[r²SCAN+rVV10] C₂₂H₁₆CoN₁₄S₂ [P1̄]: nearest neighbours (C–H) = 1.08 Å, nearest neighbours (C–N) = 1.17 Å, nearest neighbours (C–C) = 1.39 Å, nearest neighbours (C–S) = 1.63 Å, nearest neighbours (Co–N) = 2.05 Å
[r²SCAN+rVV10] KCeSe2 [R-3m]: nearest neighbours (Ce–Se) = 2.99 Å, nearest neighbours (K–Se) = 3.32 Å
[DFT-r2SCAN] NbVAu [Fmm2]: nearest neighbours (Au–Au) = 2.74 Å, nearest neighbours (Nb–Nb) = 2.74 Å, nearest neighbours (V–V) = 2.74 Å
[DFT-r2SCAN] La6Mg2CO [Fm-3m]: nearest neighbours (La–C) = 2.59 Å, nearest neighbours (La–O) = 2.63 Å, nearest neighbours (La–Mg) = 3.69 Å